First-principles data

## amorphous Bi0.58Nb0.35Ti0.07O1.885
r²SCAN+rVV10 results
remark: a learned potential made the glass
dens.: 7.04 g/cc

## amorphous Ge28Te72
r²SCAN+rVV10 results
remark: a learned potential made the glass
mass density ρm: 5.438 g/cc
Young's modulus: 20.839 GPa
mean coordination number: 2.650
average bond distance: 2.692 Å
energy of formation ΔEf: 0.066 eV atom⁻¹

## amorphous SiMgOxNy (Si:Mg = 85:15, O:N = 81:19)
a learned potential results
ρ_mass: 2.497 g/cc
number of atoms per unit volume: 75.027 atoms/nm³
mean cation coordination number: 4.091

## amorphous Co0.68W0.13P0.19
DFT (r2SCAN) results
remark: a learned potential made the glass
dens.: 10.1 g/cc

## amorphous AlZrSiOxNy (Al:Zr:Si = 55:29:16, O:N = 78:22)
r²SCAN+rVV10 results
remark: a learned potential made the glass
mass density ρm: 3.897 g/cc
Young's modulus: 148.916 GPa
mean cation coordination number: 4.925
average bond distance: 1.928 Å
energy of formation ΔEf: -2.836 eV atom⁻¹

## amorphous As0.45Se0.21S0.34
r²SCAN+rVV10 results
remark: a learned potential made the glass
dens.: 3.66 g/cc

## amorphous Bi0.67Si0.2Al0.13O1.6
r²SCAN+rVV10 results
remark: a learned potential made the glass
mass density ρm: 7.045 g/cc
Young's modulus: 57.059 GPa
mean cation coordination number: 4.822
average bond distance: 2.119 Å
energy of formation ΔEf: -1.947 eV atom⁻¹

## amorphous Ta0.76Ti0.24O2.38
r²SCAN+rVV10 results
remark: a learned potential made the glass
mass density ρm: 6.909 g/cc
Young's modulus: 98.746 GPa
mean cation coordination number: 5.632
average bond distance: 1.951 Å
energy of formation ΔEf: -3.080 eV atom⁻¹